First-principles data

[r2SCAN meta-GGA] tetragonal Al4CuSb3Te2(001) surface [I-4m2, #119]: surface energy per unit area = 0.30 J/m2
[HSE06 hybrid DFT] Bi3ZnGe3As5O24 [P3]: calculated lowest direct bandgap = 4.16 eV, volumetric mass density = 6.77 g/cm^3, energy above the convex hull of competing phases = 20 meV per atom
[r2SCAN meta-GGA] tetragonal TaN [I41md, #109]: calculated band gap Eg = 0.75 eV; vs experiment: TaN (ε, hexagonal B35): band gap = 0 eV (a metal, no gap)
[HSE06 hybrid DFT] triclinic BeSi3H6 [P-1, #2]: calculated band gap Eg = 3.16 eV
[r2SCAN+rVV10, from the Fermi surface] cubic CuSb2 [Fm-3m, #225]: mean free-carrier plasma frequency ωpl = 9.63 eV
[r2SCAN meta-GGA] orthorhombic YCaB3O7 [Cmm2, #35]: K0 = 200 GPa
[r2SCAN meta-GGA] orthorhombic Au8Si3 [Ibam, #72]: formation energy = 0.16 eV/atom
[r2SCAN meta-GGA] tetragonal Cd2Cu4Ca [I4/mmm, #139]: formation energy = -0.04 eV/atom
[HSE06 hybrid DFT] tetragonal GeSi4C5 [I-4m2, #119]: volume = 10.6 Å^3/atom
[r2SCAN+rVV10] tetragonal Pb2TlBr5 [I4/mcm, #140]: formation energy = -1.05 eV/atom
[r2SCAN meta-GGA] orthorhombic Al2GaAs3(010) surface [Imm2, #44]: surface energy per unit area = 0.78 J/m2
[r2SCAN+rVV10] PbSn3O8 [R-3]: volumetric mass density = 8.39 g/cm^3, energy above the convex hull of competing phases = 71 meV per atom, E_coh per atom = 4.68 eV/atom
[r2SCAN+DMFT at 600 K with no U on the anions] tetragonal WVO4 [I41md, #109], double counting: following, bands: r2scan, kelvin: 600, wavelength: 633: R(633 nm) from DMFT = 22 %, optical absorption coefficient α at λ = 633 nm (DMFT) = 18.4 per μm, photon energy at α = 5 × 10⁴ cm⁻¹ for an insulator in DMFT = 1.1 eV, DMFT solar absorptance of an insulating film 200 nm thick = 79 %
[Meep, on r2SCAN] orthorhombic IrScTe3 [Pca21, #29]: extinction ratio of the wire grid at 365 nm = 29.4 dB, optical transmission through the wire-grid polarizer (WGP) at 365 nm = 65 %
[r2SCAN meta-GGA] tetragonal WTiMg2N4 [I-4m2, #119]: magnetic moment per atom = 0.00 μB/atom
[Meep, on r2SCAN] rhombohedral Mn4GeSi3 [R3, #146]: dense-line contrast of the mask = 95.3 %, reticle-induced offset in best focus between two pitches = 4.7 nm
[r2SCAN meta-GGA] cubic Ru2Ta4C [Fd-3m, #227]: shear modulus = 106 GPa, Young's modulus (Y) = 280 GPa
[HSE06 hybrid DFT] cubic Ti2InLaO6 [Fm-3m, #225]: magnetic moment per atom = 0.00 μB/atom
[r2SCAN+rVV10] KAuS [I4/mmm]: formation energy = -0.80 eV/atom
[r2SCAN meta-GGA] rhombohedral GaBeBO4(02-21) surface [R3, #146]: surface energy per unit area = 1.52 J/m2
[r2SCAN meta-GGA] Cu3Au3Nb2Se8 [R3m], temperature: 300: phonon thermal conductivity along the c axis at 300 K from r2SCAN Boltzmann transport calculations = 0.67 W/(m K)
[r2SCAN meta-GGA] Ga2Ge2O7 [P2/m]: volumetric mass density = 5.92 g/cm^3, energy above the convex hull of competing phases = 12 meV per atom, E_coh per atom = 4.96 eV/atom
[r2SCAN meta-GGA] Y3GeS2 [Immm]: intermediate principal plasma energy normalized to the largest = 0.92, solar absorptance of a flat surface = 60 %, visible light transmission (VLT) at 10 nm film thickness = 49 %, plasmonic quality factor −ε1/ε2 at 633 nm = 0.00, reflectance R at λ = 633 nm = 30 %, polarization contrast in reflectance at 633 nm = 3 points
[r2SCAN meta-GGA] hexagonal Pt3Zr3Hf2 [P63/mcm, #193]: shear modulus = 52 GPa, Young's modulus (Y) = 141 GPa